Calculated properties

rhombohedral SnCdMgGeO6 (No. 146), under biaxial strain of +3% in the (0001) plane, other dimensions fixed
functional: r²SCAN
hole effective mass (harmonic mean over directions): 2.128 m_0
⟨σ∥⟩ (tension positive): 12.60 GPa